{"compound": "amorphous Al2O3 surface at a coverage of 7.2 OH per nm²", "system": "Si atom (bonded to H and 3 Cl, and to O of the surface) of intact adsorbed SiHCl3, coverage = 0.90/nm2", "method": "r2SCAN+rVV10", "remark": "one small patch, and a learned potential made the glass; the surface is metastable, as it has a lower form; at best metastable, as a reacted form is lower; a bond of the surface opens", "bonded Si–H distance [angstrom]": 1.47, "shortest Si–Cl bond [angstrom]": 2.06, "largest bond length d(Si–Cl) [angstrom]": 2.28, "Si–O bond length to the surface [angstrom]": 1.85, "Δz above the uppermost heavy atom of the adsorbate-free surface [angstrom]": 0.2}
{"compound": "Si(100)-(2×1) with one OH and one H coadsorbed on each dimer in a non-alternating arrangement along the row", "system": "Si atom (in Cl2HSi; bonded to H and 2 Cl, and to O of the surface) of reacted SiHCl3 (split into Cl2H2OSi (with OH from the slab, with no bond to the surface) and Cl (on Si)), coverage = 0.85/nm2", "method": "r2SCAN+rVV10", "remark": "other products may be lower", "bonded Si–H distance [angstrom]": 1.47, "shortest Si–Cl bond [angstrom]": 2.04, "largest bond length d(Si–Cl) [angstrom]": 2.06, "Si–O bond length to the surface [angstrom]": 1.61, "Δz above the uppermost heavy atom of the adsorbate-free surface [angstrom]": 2.7}
{"compound": "(111)-oriented CoSi2 with a bare surface ending in the atomic planes Si, Co, Si", "system": "surface Si atom (bonded to H, 3 Co and 2 Si; level with the adsorbate-free surface's top heavy atom) beside reacted trisilylamine (split into H7NSi3 (on Co and Si), H (on Co) and H (on Co and Si)), coverage = 0.91/nm2", "method": "r2SCAN+rVV10", "remark": "other products may be lower", "bonded Si–H distance [angstrom]": 1.71, "shortest Si–Co bond [angstrom]": 2.20, "largest bond length d(Si–Co) [angstrom]": 2.24, "d_Si-Si [angstrom]": 2.58}
{"compound": "pristine (010) facet of Pnma NiSi (smallest lattice constant b)", "system": "surface Si atom (bonded to H, 4 Ni and Si; 0.1 Å above the adsorbate-free surface's top heavy atom) beside reacted HBr (split into Br (on Si) and H (on Si)), coverage = 0.89/nm2", "method": "r2SCAN+rVV10", "remark": "the thin slab distorts; the surface is metastable, as it has a lower form; other products may be lower", "bonded Si–H distance [angstrom]": 1.50, "shortest Si–Ni bond [angstrom]": 2.27, "largest bond length d(Si–Ni) [angstrom]": 2.45, "d_Si-Si [angstrom]": 2.47}